Calculated properties

r2SCAN run on Cu3NiSr2As4 [P-4m2, tetragonal] finished: nearest neighbours (Cu–As) = 2.47 Å, nearest neighbours (Ni–As) = 2.48 Å, nearest neighbours (Sr–Ni) = 3.24 Å
r2SCAN+rVV10 run on MnNiSe2 [P4/mmm, tetragonal] finished: nearest neighbours (Mn–Se) = 2.61 Å, nearest neighbours (Ni–Se) = 2.61 Å
r2SCAN run on NiCo2Si [Fm-3m, cubic] finished: nearest neighbours (Co–Ni) = 2.40 Å, nearest neighbours (Co–Si) = 2.40 Å
r2SCAN+rVV10 run on KTcH2F8 [P-1] finished: nearest neighbours (H–F) = 0.96 Å, nearest neighbours (Tc–F) = 1.84 Å, nearest neighbours (K–F) = 2.67 Å
r2SCAN run on Sc2YCaS4 [P2/m, monoclinic] finished: nearest neighbours (Sc–S) = 2.64 Å, nearest neighbours (Y–S) = 2.75 Å, nearest neighbours (Ca–S) = 2.76 Å
r2SCAN run on Nb2RuPtSn2 [I-42d] finished: nearest neighbours (Nb–Ru) = 2.66 Å, nearest neighbours (Ru–Sn) = 2.68 Å, nearest neighbours (Pt–Sn) = 2.70 Å
r2SCAN run on Pd9Mg2Ca [P4/mmm, tetragonal] finished: nearest neighbours (Mg–Pd) = 2.76 Å, nearest neighbours (Pd–Pd) = 2.76 Å, nearest neighbours (Ca–Pd) = 2.82 Å
r2SCAN run on Hg2K [Imma, orthorhombic] finished: nearest neighbours (Hg–Hg) = 3.06 Å, nearest neighbours (K–Hg) = 3.57 Å
r2SCAN run on In3Sc2Y [P4/mmm, tetragonal] finished: nearest neighbours (Sc–In) = 3.07 Å, nearest neighbours (Y–In) = 3.25 Å
r2SCAN run on Rh9MoNb2 [P4/mmm, tetragonal] finished: nearest neighbours (Mo–Rh) = 2.69 Å, nearest neighbours (Rh–Rh) = 2.69 Å, nearest neighbours (Nb–Rh) = 2.72 Å
r2SCAN run on Ga4InPd [I4/mcm, tetragonal] finished: nearest neighbours (Ga–Ga) = 2.62 Å, nearest neighbours (Pd–In) = 2.65 Å
r2SCAN run on InRhDy4 [F-43m, cubic] finished: nearest neighbours (Dy–Rh) = 2.80 Å, nearest neighbours (In–In) = 3.18 Å, nearest neighbours (Dy–In) = 3.23 Å